Calculated properties

1. Sr₂AgGa (1 1 0) (space group P4/mmm, No. 123), 5.4 Å thin film: PBEsol (remark: doubtful) density of states within about 0.2 eV of the Fermi level 0.485 states/eV per atom
2. WC-type RuB (112̄0), 7.1 Å thin film: r2SCAN density of states within about 0.2 eV of the Fermi level 0.480 states/eV per atom
3. HfCoAl₂ (0 0 1) (space group Cmcm, No. 63), 13.2 Å thin film: LDA density of states within about 0.2 eV of the Fermi level 0.486 states/eV per atom
4. PtAg₃ (space group Pm3̄m, No. 221): r2SCAN+D3(BJ)-ATM+SOC density of states within about 0.2 eV of the Fermi level 0.305 states/eV per atom, mean Fermi velocity 8.914 10⁵ m/s
5. Sc₂HfZn₆ (space group P6/mmm, No. 191): r2SCAN+SOC density of states within about 0.2 eV of the Fermi level 0.678 states/eV per atom
6. YNiSiN, (100) film, thickness t ≈ 7 Å (ordered-cell indices): SG4 density of states within about 0.2 eV of the Fermi level 0.560 states/eV per atom
7. ZrNi₂Si, (10-10) film, thickness t ≈ 10 Å (ordered-cell indices), Pt substitution at the outermost Ni sites: HSE06 density of states within about 0.2 eV of the Fermi level 0.488 states/eV per atom
8. MoGeSi (space group P4/mmm, No. 123): r2SCAN density of states within about 0.2 eV of the Fermi level 0.102 states/eV per atom
9. Zr₄FeGa (1 1 0) (space group P4/mcc, No. 124), 13.7 Å thin film: N12 density of states within about 0.2 eV of the Fermi level 1.105 states/eV per atom
10. Ta₃Al₂ (1 0 0) (space group P4/mbm, No. 127), 10.4 Å thin film: r2SCAN density of states within about 0.2 eV of the Fermi level 0.649 states/eV per atom
11. CaZnIn₄ (1 1 0) (space group Cmcm, No. 63), 4.3 Å thin film: HSE06 density of states within about 0.2 eV of the Fermi level 0.365 states/eV per atom
12. HfTa2Ge2 (space group P4/mbm), (100) surface, 10.4 Å film: LDA density of states within about 0.2 eV of the Fermi level 0.687 states/eV per atom
13. Ta₅Ru₃ (1 1 0) (space group P4/mmm, No. 123), 9.0 Å thin film: r2SCAN density of states within about 0.2 eV of the Fermi level 0.802 states/eV per atom
14. PdAuAl4, (101) film, about 14 Å thick ({111} on the underlying cubic axes), with Sn for the outermost Al: r2SCAN density of states within about 0.2 eV of the Fermi level 0.430 states/eV per atom
15. Y₂SnC (112̄0) (space group R3̄m, No. 166), 7.2 Å thin film: HSE06 (remark: doubtful) density of states within about 0.2 eV of the Fermi level 0.261 states/eV per atom
16. TiCoAl₄ (0 1 0) (space group Amm2, No. 38), 3.9 Å thin film: r2SCAN density of states within about 0.2 eV of the Fermi level 0.643 states/eV per atom
17. NbSn₂ (space group I4/mcm, No. 140): HSEsol density of states within about 0.2 eV of the Fermi level 0.480 states/eV per atom
18. BaMgPtGe₂ (space group I4̄m2, No. 119): PBEsol density of states within about 0.2 eV of the Fermi level 0.406 states/eV per atom, shear modulus (Hill average) 40.44 GPa, Young's modulus (Hill average) 102.0 GPa, elastic constant C11 123.3 GPa, elastic constant C12 38.54 GPa, elastic constant C13 51.90 GPa
19. ScZr₃Ru₄ (101̄0) (space group R3̄m, No. 166), 3.9 Å thin film: HSE06 density of states within about 0.2 eV of the Fermi level 0.685 states/eV per atom
20. h-W₂N₃: optB88-vdW density of states within about 0.2 eV of the Fermi level 0.402 states/eV per atom
21. Ti₆N₂O (101̄0) (space group P3̄1m, No. 162), 8.9 Å thin film: r2SCAN density of states within about 0.2 eV of the Fermi level 0.703 states/eV per atom
22. CuAl2-type AgIn₂ (1 0 0), 10.2 Å thin film: r2SCAN density of states within about 0.2 eV of the Fermi level 0.425 states/eV per atom
23. YNi₂Cu (space group R3̄m, No. 166): SOGGA density of states within about 0.2 eV of the Fermi level 0.545 states/eV per atom, mean Fermi velocity 4.381 10⁵ m/s
24. TlSe-type In₀.₅Ga₀.₅Se (1 0 0), 12.2 Å thin film: HSE06 density of states within about 0.2 eV of the Fermi level 0.140 states/eV per atom